[PBEsol on r²SCAN+rVV10 geometries] isolated slab with 6 metal-atom layers built from bulk P42/nmc HfO2 in the (001) orientation, indexing cell: 3.6 × 3.6 × 5.2 Å, surface substitution: O → 2 F, count on each face: 1 per 25 Å² cell (remark: not checked against measurements; the film left that phase as it relaxed, and what it became depends on the search): slab excess energy over the bulk crystal and isolated HF and H2O at 0 K, divided by the combined area of both faces = -0.210 J m-2, E_form referenced to monoclinic P21/c bulk and free molecular HF and H2O at 0 K = 79.2 meV per cation, energy of the exchange reaction between the bare film and HF, evolving H2O, per O replaced by 2 F (negative if exothermic) = -2.625 eV, abs. face-to-face vacuum-level offset = 0.00 eV
[r²SCAN+rVV10] a free-standing (011) film of 8 cation layers cut from polar orthorhombic (Pca21) ZrO2, polar axis c, at +3% biaxial strain, bare, faces named by its polarization as cut (remark: not checked against measurements; the film left that phase as it relaxed, and what it became depends on the search): surface excess energy per unit area, averaged over both sides and referenced to the equally strained crystal = 1.568 J m-2, energy relative to the unstrained bulk monoclinic (P21/c) phase = 587.4 meV per cation, vacuum level on the side the polarization points toward minus that on the opposite side = 0.00 eV
[r²SCAN on r²SCAN+rVV10 geometries] a free-standing (001) film of 6 cation layers cut from tetragonal (P42/nmc) Hf0.5Zr0.5O2, indexed on a 3.6 × 3.6 × 5.2 Å cell, Hf and Zr in alternate planes, with 3 H2O taken up on each face per 26 Å² cell (remark: not checked against measurements; the film left that phase as it relaxed, and what it became depends on the search): surface excess energy per unit area relative to the parent crystal and gaseous H2O at 0 K, averaged over both sides = -0.650 J m-2, E_rel w.r.t. monoclinic P21/c bulk and H2O(g) at 0 K = -59.8 meV per cation